DFT results

Calculations on cubic BaTe (100) covered by hexagonal BN (0001) with r²SCAN+rVV10 yield a work of separation W_sep of 0.307 J m⁻², a shortest interatomic distance across the interface of 3.68 angstrom and an interface dipole of -0.405 eV. Calculations on P-62m Pd2Si(11-21) on Cmc21 Si2N2O(100) with r²SCAN+rVV10 with HSE06 band edges (remark: this method failed a lab check: a barrier's change between two metals on one substrate) yield a Φ_Bn of 3.95 eV and a Φ_Bp of 2.70 eV.